DFT results

ordered Zr0.5Ti0.5Te2 (P2/m, #10), -2% [001] uniaxial strain
functional: r2SCAN+D3(BJ)
computed band gap: 0.00 eV

cotunnite hafnium oxide, +3% equibiaxial strain in (001)
functional: PBE0-1/3
computed band gap: 6.55 eV
lab value: unstrained HfO2 (monoclinic, P21/c): band gap 6.0 eV (approximate)

indium fluoride (R-3c, #167), +1.5% equibiaxial strain in (0001)
functional: optB88-vdW
computed band gap: 3.89 eV
lab value: unstrained InF3 (R-3c): band gap 8.2 eV

R-niobium pentoxide (C2/m, #12), +2% equibiaxial strain in (010)
functional: revPBE0
computed band gap: 4.80 eV
lab value: unstrained Nb2O5 (phase not stated): band gap 3.49 eV (approximate)

Rb3TeO3F3 (R3), on the lattice of Cs3TeO3F3
functional: DFT-LDA
computed band gap: 2.14 eV

In5GaSe6 (Cm, #8), -1% equibiaxial strain in (001)
functional: HSE06+D3
computed band gap: 1.48 eV

InGa3Al3P7 (R3m, #160)
functional: HSE06 hybrid DFT
computed band gap: 1.88 eV

indium antimonide (Pmna, #53), +1.5% [001] uniaxial strain
functional: HSE06 hybrid DFT
computed band gap: 0.00 eV
lab value: unstrained InSb (F-43m): band gap 0.17 eV (298 K, direct)

Ti2SC (P6_3/mmc, #194)
functional: r2SCAN meta-GGA
computed band gap: 0.00 eV
lab value: band gap 0 eV (MAX phase, a metal, no gap)

Ag6GeSO8 (I41/amd), +0.5% biaxial strain in the (001) plane
functional: HSE06 hybrid DFT
computed band gap: 0.78 eV

PdO2F (C222_1, #20), +1.5% equibiaxial strain in (010)
functional: r2SCAN meta-GGA
computed band gap: 0.00 eV

ScPS4 (P-1), -0.75% biaxial strain in the (001) plane
functional: rMS-RPBEl
computed band gap: 2.10 eV